Simulation summary

Compound, System, Theory, Remark, Result
reaction MoH2Cp2* → MoH2(cyclo[CCHCHCHCH])(Cp)* + H* on Mo(110) precovered with 6.8 O per nm², A = 1.75 nm², r2SCAN+rVV10//rev-vdW-DF2, the same calculation in rev-vdW-DF2 missed its lab check on clean surfaces' barriers, "transition-state energy referenced to the vapor-phase reactant -3.07 eV; coverage-induced shift of the transition-state energy from its clean-surface value, both relative to the gas phase 0.97 eV"
reaction Ru(EtCp)2* → Ru(EtCp)* + (EtCp)* on Ru(0001) precovered with 7.5 O per nm², A = 1.59 nm², RPBE//rev-vdW-DF2, DFT didn't follow the whole path, transition-state energy referenced to the vapor-phase reactant 2.49 eV